a mean-field microkinetic model on r2SCAN+rVV10//rev-vdW-DF2 (worse than guessing on published processes) predicts that thermal ALD of Ir on Ir(111) from IrH(PF3)4, then HCHO (doses: 10 Pa for 2 s then 100 Pa for 10 s, with 5 s purges) (remark: this model missed its lab check; no growth of Ir, with solid C favoured; that may be false, as this functional puts deposition too far uphill; the precursor alone deposits more if its residues can form a compound) has a net Ir growth per cycle (400 °C) of 0.00 atoms/nm².